Calculated properties

- Ho (10-10) on top of BaTe2 (101): r2SCAN+rVV10 (remark: this method failed a lab check: work of separation) work of separation W_sep 2.60 J/m²
- WTeSe on MoSTe: r2SCAN+rVV10 interface binding energy 17.9 meV Å⁻², interlayer spacing 3.75 Å, interface dipole energy 0.0902 eV